When C on N's site next to a vacancy of N in BN (F-43m) (charge -1, spin 1/2, about Cs symmetry, nucleus: B with 4 N at 1.55 to 1.56 Å, 2.52 Å from the atom with the most spin, mean of 2 alike) is calculated with HSE, the e²qQ/h for ¹¹B is -0.10 MHz, the spin density integrated over the atom's Voronoi cell is 0.011 electrons, the s-orbital spin population in the atom's PAW sphere is 0.002 electrons and the spin-up minus spin-down p occupation in the atom's PAW sphere is 0.006 electrons.